{"compound": "Pd10Au2SeS", "space_group": "I4/mmm", "system": "+2% uniaxial strain along [001], other dimensions held", "method": "DFT-r2SCAN", "remark": "doubtful: two programs disagree under PBEsol", "strain energy [meV/atom]": 3.788}
{"compound": "Pb3SnSe2Te2", "space_group": "P4/mmm", "system": "-1.5% uniaxial strain along [110]", "method": "PET-OMat-S (machine-learned potential)", "strain energy [meV/atom]": 2.453, "stress along the uniaxial loading direction (positive for tension) [GPa]": -1.668}
{"compound": "Nb12InAl3", "space_group": "Pmmm", "system": "+0.75% uniaxial strain along [010]", "method": "SevenNet-l3i5 (machine-learned potential)", "strain energy [meV/atom]": 0.489, "stress along the uniaxial loading direction (positive for tension) [GPa]": 1.159}
{"compound": "BiNS2F6", "space_group": "Cmmm", "system": "[100]–[010] shear strain: +0.75%", "method": "SevenNet-0+D3(BJ) (machine-learned potential)", "remark": "doubtful: it relaxed to a cell whose proportions differ from the given one's by over 8%", "strain energy [meV/atom]": -0.300, "shear stress component [GPa]": -0.896}
{"compound": "ZrHfS3", "space_group": "C2/m", "system": "uniaxial [100] strain of +2.4%, laterally clamped", "method": "PET-MAD-S 1.6 (machine-learned potential)", "strain energy [meV/atom]": 5.429, "stress along the uniaxial loading direction (positive for tension) [GPa]": 3.530}
{"compound": "Sc6O", "space_group": "P-31m", "system": "-3.6% biaxial strain in the (0001) plane", "method": "SevenNet-l3i5 (machine-learned potential)", "strain energy [meV/atom]": 29.11, "mean in-plane stress (negative in compression) [GPa]": -5.918}
{"compound": "CV2", "space_group": "Pbcn", "system": "+1% [100] uniaxial strain", "method": "PET-OMAD-S (machine-learned potential)", "strain energy [meV/atom]": 0.930, "stress along the uniaxial loading direction (positive for tension) [GPa]": 2.789}
{"compound": "C20H19NO4", "space_group": "P-1", "system": "biaxially strained by -1.2% in the (010) plane", "method": "rVV10", "strain energy [meV/atom]": 0.016, "mean in-plane stress (negative in compression) [GPa]": -0.158}
{"compound": "MgGa2O4", "space_group": "Pnma", "system": "+3.38% shear strain between [100] and [010]", "method": "DFT-PBEsol", "strain energy [meV/atom]": 1.858, "shear stress component [GPa]": 1.852}
{"compound": "Cu4AgRu2", "space_group": "R3m", "system": "biaxially strained by +2.25% in the (0001) plane", "method": "PET-OMAD-S (machine-learned potential)", "strain energy [meV/atom]": 14.50, "mean in-plane stress (negative in compression) [GPa]": 7.572}
{"compound": "rock-salt chromium monocarbide", "system": "biaxially strained by -1% in the (001) plane", "method": "MACE-MPA-0 (machine-learned potential)", "strain energy [meV/atom]": 3.102, "mean in-plane stress (negative in compression) [GPa]": -6.385}
{"compound": "Hg4Mg3Se2Te5", "space_group": "R3m", "system": "uniaxial [0001] strain of +1.6%, laterally clamped", "method": "BEEF-vdW", "strain energy [meV/atom]": 1.517, "stress along the uniaxial loading direction (positive for tension) [GPa]": 0.882}
{"compound": "K2SiAsP", "space_group": "Ima2", "system": "-0.8% [001] uniaxial strain", "method": "MACE-MPA-0 (machine-learned potential)", "strain energy [meV/atom]": 0.183, "stress along the uniaxial loading direction (positive for tension) [GPa]": -0.256}
{"compound": "InBi", "space_group": "P4/nmm", "system": "+0.8% biaxial strain in the (110) plane", "method": "DFT-r2SCAN", "strain energy [meV/atom]": 0.571, "mean in-plane stress (negative in compression) [GPa]": 0.350}
{"compound": "Cu2HgGeSe2Te2", "space_group": "Amm2", "system": "+1.2% uniaxial strain along [100]", "method": "PET-OMAD-S+D3(BJ) (machine-learned potential)", "strain energy [meV/atom]": 0.546, "stress along the uniaxial loading direction (positive for tension) [GPa]": 0.635}
{"compound": "Hg4STe3", "space_group": "P-43m", "system": "biaxially strained by +0.75% in the (001) plane", "method": "Stillinger-Weber (force field)", "strain energy [meV/atom]": 0.578, "mean in-plane stress (negative in compression) [GPa]": 0.392}
{"compound": "AgIn3As2Te2", "space_group": "P-4m2", "system": "+1.5% shear strain between [001] and [100]", "method": "DFT-r2SCAN", "strain energy [meV/atom]": 0.478, "shear stress component [GPa]": 0.341}
{"compound": "Al2Ga5P4Sb3", "space_group": "R3m", "system": "biaxially strained by -2.4% in the (10-10) plane", "method": "DFT-PBEsol", "strain energy [meV/atom]": 11.96, "mean in-plane stress (negative in compression) [GPa]": -3.359}
{"compound": "Na2SeO4 (sodium selenate)", "space_group": "Cmcm", "system": "-1.5% [010] uniaxial strain", "method": "PET-OMat-S (machine-learned potential)", "strain energy [meV/atom]": 0.634, "stress along the uniaxial loading direction (positive for tension) [GPa]": -0.945}
{"compound": "Al2In3P3As2", "space_group": "R3m", "system": "-3.6% (0001) biaxial strain, out-of-plane dimension fixed", "method": "GFN1-xTB (tight binding)", "strain energy [meV/atom]": 31.58, "mean in-plane stress (negative in compression) [GPa]": -6.231}
{"compound": "delafossite CuGaO2", "space_group": "R-3m", "system": "-0.75% uniaxial strain along [11-20]", "method": "DFT-PBEsol", "strain energy [meV/atom]": 0.407, "stress along the uniaxial loading direction (positive for tension) [GPa]": -1.591}
{"compound": "RbCs3OI2", "space_group": "Immm", "system": "biaxially strained by -1% in the (001) plane", "method": "DFT-PBEsol", "strain energy [meV/atom]": 0.787, "mean in-plane stress (negative in compression) [GPa]": -0.285}
{"compound": "TlSe-type GaInTe2", "system": "biaxially strained by -3% in the (100) plane", "method": "MACE-MPA-0 (machine-learned potential)", "strain energy [meV/atom]": 9.381, "mean in-plane stress (negative in compression) [GPa]": -1.644}
{"compound": "CuCsAs", "space_group": "C2/m", "system": "-1.5% (100) biaxial strain, out-of-plane dimension fixed", "method": "DFT-r2SCAN", "remark": "doubtful: the k-mesh, or the interpolation on it, may be too coarse", "strain energy [meV/atom]": 3.355, "mean in-plane stress (negative in compression) [GPa]": -1.071}
{"compound": "GaZnPdIr2FeTi2", "space_group": "I212121", "system": "+2.4% [100] uniaxial strain", "method": "DFT-r2SCAN", "remark": "doubtful", "strain energy [meV/atom]": 3.860, "stress along the uniaxial loading direction (positive for tension) [GPa]": 2.366}
{"compound": "InFe7N2", "space_group": "Fm-3m", "system": "biaxially strained by +0.75% in the (001) plane", "method": "PET-OMat-S (machine-learned potential)", "strain energy [meV/atom]": 1.206, "mean in-plane stress (negative in compression) [GPa]": 2.185}
{"compound": "Cd2Pb4TeSSe4", "space_group": "C2", "system": "biaxially strained by +1.6% in the (100) plane", "method": "DFT-PBEsol", "strain energy [meV/atom]": 2.789, "mean in-plane stress (negative in compression) [GPa]": 1.077}
{"compound": "delafossite ScCuO2", "space_group": "R-3m", "system": "+4.5% biaxial strain in the (0001) plane", "method": "PBEsol+U", "strain energy [meV/atom]": 33.44, "mean in-plane stress (negative in compression) [GPa]": 9.110}
{"compound": "AuScBaTe3", "space_group": "Cmcm", "system": "biaxially strained by -1.6% in the (001) plane", "method": "PET-OMat-S+D3(BJ) (machine-learned potential)", "strain energy [meV/atom]": 4.736, "mean in-plane stress (negative in compression) [GPa]": -1.676}
{"compound": "Zn4SSePo2", "space_group": "I-42m", "system": "+3% uniaxial strain along [110], other dimensions held", "method": "DFT-r2SCAN", "strain energy [meV/atom]": 6.131, "stress along the uniaxial loading direction (positive for tension) [GPa]": 2.581}
{"compound": "In7Te", "space_group": "Fm-3m", "system": "uniaxial [111] strain of +1.6%, laterally clamped", "method": "DFT-PBEsol", "strain energy [meV/atom]": 1.590, "stress along the uniaxial loading direction (positive for tension) [GPa]": 1.140}
{"compound": "NiPd4Co5", "space_group": "P3m1", "system": "-2% [1-100] uniaxial strain", "method": "EAM (force field)", "strain energy [meV/atom]": 2.588, "stress along the uniaxial loading direction (positive for tension) [GPa]": -3.208}